Computed values

| Formula | Symmetry | Case | Theory | Remark | Density of states within about 0.2 eV of the Fermi level [states/eV per atom] |
|---|---|---|---|---|---|
| ordered Ga0.25Al0.75As0.25Sb0.75 | P3m1 | +2% biaxial strain in the (10-10) plane, other dimensions held | GGA-PBEsol | doubtful: the k-mesh, or the interpolation on it, may be too coarse | 0.037 |
| WIn8 | I4/mmm | - | r²SCAN+SOC | - | 0.595 |
| Ag4Sn | C2/m | +2.4% biaxial strain in the (100) plane | GAM | - | 0.285 |
| GeOTe | P21/m | - | rev-vdW-DF2 | - | 0.325 |